DFT results

Formula  Symmetry  Theory  Result
rhombohedral Ca2NiCu  R3m, No. 160  r2SCAN+rVV10  bare Drude plasma energy 4.35 eV; lowest of the three principal unscreened plasma energies 4.26 eV; lowest plasmon excitation energy 8.73 eV; plasmonic quality factor −ε1/ε2 at 633 nm 0.37; percentage of solar radiation absorbed by an opaque slab 39 %; visible transmittance T_vis at a film thickness of 10 nm 39 %
orthorhombic TaWIr2  Pmma, No. 51  DFT (r2SCAN)  bare Drude plasma energy 6.24 eV; lowest of the three principal unscreened plasma energies 5.69 eV; lowest plasmon excitation energy 14.07 eV; percentage of solar radiation absorbed by an opaque slab 41 %; visible transmittance T_vis at a film thickness of 10 nm 18 %; energy width ΔE of the hyperbolic window 0.00 eV
Sr3Rh7Sn2  R-3m  DFT (r2SCAN)  bare Drude plasma energy 2.43 eV; lowest plasmon excitation energy 10.66 eV; plasmonic quality factor −ε1/ε2 at 633 nm 0.43; percentage of solar radiation absorbed by an opaque slab 38 %; visible transmittance T_vis at a film thickness of 10 nm 26 %; energy width ΔE of the hyperbolic window 0.00 eV
monoclinic Zr3Ru2Ga4  C2/m, No. 12  DFT (r2SCAN)  bare Drude plasma energy 3.07 eV; lowest of the three principal unscreened plasma energies 2.48 eV; lowest plasmon excitation energy 16.71 eV; percentage of solar radiation absorbed by an opaque slab 45 %; visible transmittance T_vis at a film thickness of 10 nm 23 %; energy width ΔE of the hyperbolic window 0.00 eV
hexagonal Dy5Ge3B  P6_3/mcm, No. 193  DFT (r2SCAN)  bare Drude plasma energy 2.24 eV; lowest of the three principal unscreened plasma energies 1.69 eV; lowest plasmon excitation energy 15.07 eV; percentage of solar radiation absorbed by an opaque slab 50 %; visible transmittance T_vis at a film thickness of 10 nm 31 %; energy width ΔE of the hyperbolic window 0.00 eV
monoclinic LaRhIn  C2/m, No. 12  DFT (r2SCAN)  bare Drude plasma energy 2.92 eV; lowest of the three principal unscreened plasma energies 2.38 eV; lowest plasmon excitation energy 13.10 eV; percentage of solar radiation absorbed by an opaque slab 47 %; visible transmittance T_vis at a film thickness of 10 nm 26 %; energy width ΔE of the hyperbolic window 0.00 eV
tetragonal YPt9In2  P4/mmm, No. 123  DFT (r2SCAN)  bare Drude plasma energy 3.90 eV; lowest of the three principal unscreened plasma energies 3.34 eV; lowest plasmon excitation energy 22.02 eV; percentage of solar radiation absorbed by an opaque slab 39 %; visible transmittance T_vis at a film thickness of 10 nm 13 %; energy width ΔE of the hyperbolic window 0.00 eV
TaV2Au2  I4/mmm  DFT (r2SCAN)  bare Drude plasma energy 3.49 eV; lowest plasmon excitation energy 12.84 eV; percentage of solar radiation absorbed by an opaque slab 42 %; visible transmittance T_vis at a film thickness of 10 nm 16 %; average interband ε₂ between 800 and 2500 nm 36
cubic InCr4S8  F-43m, No. 216  DFT (r2SCAN)  bare Drude plasma energy 0.70 eV; lowest plasmon excitation energy 20.11 eV; percentage of solar radiation absorbed by an opaque slab 72 %; visible transmittance T_vis at a film thickness of 10 nm 55 %; average interband ε₂ between 800 and 2500 nm 4.0
LaAu6In  Pmm2  DFT (r2SCAN)  bare Drude plasma energy 5.09 eV; lowest of the three principal unscreened plasma energies 4.39 eV; lowest plasmon excitation energy 11.26 eV; plasmonic quality factor −ε1/ε2 at 633 nm 0.96; percentage of solar radiation absorbed by an opaque slab 31 %; visible transmittance T_vis at a film thickness of 10 nm 32 %
monoclinic Sc6AlAs2Se3  C2/m, No. 12  DFT (r2SCAN)  bare Drude plasma energy 3.15 eV; lowest of the three principal unscreened plasma energies 2.94 eV; lowest plasmon excitation energy 17.62 eV; percentage of solar radiation absorbed by an opaque slab 57 %; visible transmittance T_vis at a film thickness of 10 nm 45 %; energy width ΔE of the hyperbolic window 0.00 eV
NbRhZn  P-62m  DFT (r2SCAN)  bare Drude plasma energy 3.83 eV; lowest of the three principal unscreened plasma energies 3.14 eV; lowest plasmon excitation energy 14.28 eV; percentage of solar radiation absorbed by an opaque slab 40 %; visible transmittance T_vis at a film thickness of 10 nm 16 %; energy width ΔE of the hyperbolic window 0.00 eV
Mg3Au2Ga  Immm  DFT (r2SCAN)  bare Drude plasma energy 7.05 eV; lowest of the three principal unscreened plasma energies 4.63 eV; lowest plasmon excitation energy 9.44 eV; plasmonic quality factor −ε1/ε2 at 633 nm 1.0; percentage of solar radiation absorbed by an opaque slab 21 %; visible transmittance T_vis at a film thickness of 10 nm 22 %
hexagonal BaSrPt8B2  P6/mmm, No. 191  DFT (r2SCAN)  bare Drude plasma energy 3.78 eV; lowest of the three principal unscreened plasma energies 3.17 eV; lowest plasmon excitation energy 21.71 eV; percentage of solar radiation absorbed by an opaque slab 43 %; visible transmittance T_vis at a film thickness of 10 nm 25 %; energy width ΔE of the hyperbolic window 0.00 eV
orthorhombic LaCo5P2  Immm, No. 71  DFT (r2SCAN)  bare Drude plasma energy 2.86 eV; lowest of the three principal unscreened plasma energies 2.49 eV; lowest plasmon excitation energy 17.07 eV; plasmonic quality factor −ε1/ε2 at 633 nm 0.15; percentage of solar radiation absorbed by an opaque slab 42 %; visible transmittance T_vis at a film thickness of 10 nm 25 %
monoclinic SbN2Te2  C2/m, No. 12  r2SCAN+rVV10  bare Drude plasma energy 2.59 eV; lowest of the three principal unscreened plasma energies 0.11 eV; lowest plasmon excitation energy 6.37 eV; interband absorption edge 0.30 eV; percentage of solar radiation absorbed by an opaque slab 65 %; visible transmittance T_vis at a film thickness of 10 nm 51 %